DFT results

When gaseous Al(iPr-amd)I2 (iPr-amd: N,N'-diisopropylacetamidinate) is calculated with ωB97X-D3(BJ), the μ_tot is 6.61 D.
We ran PBEsol ΔSCF on r2SCAN+rVV10 geometries on a C atom (bonded to 2 F and 2 C; one of 4 alike) of intact adsorbed octafluorocyclobutane on hydroxylated monoclinic ZrO2(-111) surface (4.5 bridging OH/nm²) (coverage = 0.75/nm2) (remark: its lab check passed, but had no case like this) and found that its C 1s core ionization energy (relative to the vacuum level of the surface with no adsorbate, calibrated using one experimental peak) is 296.34 eV.
When an added yttrium atom in amorphous SiO2 with OH/Si = 1/6 (charge state q = +1, arithmetic mean over cells) is calculated with r2SCAN (remark: not checked against measurements; the glass is a bond-switching model; a lower path may be missing; a saddle is unconfirmed), the diffusion barrier for 10 Å of travel starting at the global-minimum site is 4.04 eV.
We ran r2SCAN+rVV10 on substitutional S on the O site near the interface of amorphous HfO2 on monolayer WS2 (3.0 Å into the amorphous HfO2 from interface 1, at a site bonded to 3 Hf, Fermi level at the VBM of monolayer WS2, against orthorhombic S8 and O2 molecules) (remark: one site in one model; includes a wider rearrangement of the stack; not checked against measurements) and found that its formation energy of the +1 charge state is 4.59 eV.
When diamond(111), with one H on each top C atom, after adsorbing 9.1 O per nm² (0.88 nm^2 surface supercell) is calculated with r2SCAN+rVV10 (remark: from a provisional projection), the ICOHP_avg,before of retained C–C back bonds for surface C that ends up bonded to 1 added O is -10.78 eV and the back-bond strength as mean ICOHP after modification, intact C–C bonds of surface C bonded to 1 added O is -10.73 eV.
When W_i in sphalerite (zinc sulphide) (chemical potentials referenced to the elemental phases) is calculated with HSE06 (remark: a lower state may be missing; a hybrid suits this metal reservoir poorly; not checked against measurements), the formation energy in the -1 charge state with the Fermi level at the valence band maximum is 10.22 eV.
When Ge adatom on a freestanding 2H-MoSe2 monolayer is calculated with HSE06 (remark: such sites, shapes and spins missed their lab check), the μ_spin, net, at charge +2 is 0.0 Bohr magnetons, the Ge–Se bond length to the nearest neighbor (q = +2) is 2.52 angstrom, the perpendicular height of the Ge atom above the sheet's outermost atomic plane for q = +2 is 1.52 angstrom, the Bader charge of the Ge atom in charge state +2 is 0.87 e, the μ_spin, net, at charge +1 is 1 Bohr magnetons and the Ge–Se bond length to the nearest neighbor (q = +1) is 2.56 angstrom.
We ran RPBE//rev-vdW-DF2 on Al(CH3)Cl(ads) → Al(CH3)(ads) + Cl(ads) on the Ni(111) surface (remark: this method puts whole depositions too far uphill) and found that its surface reaction energy ΔE, each adsorbate in its own cell is -0.08 eV.